Computed values

r2SCAN+D4 predicts that Al5InGa2Te4Se4 (Pm) (remark: doubtful: it includes the strain energy of another functional's geometry) has an excess enthalpy over a mechanical mixture of R3m In3GaTe2Se2 and R3m Al3GaTe2Se2 of -1.653 meV/atom.